Simulation summary

TaCrF$_{8}$ (#15)
functional: r²SCAN+U
density: 3.91 g/cm³
energy above competing phases: 65 meV/atom

MnNiK$_{2}$Cl$_{6}$ (#127)
functional: r²SCAN+U+rVV10
density: 2.91 g/cm³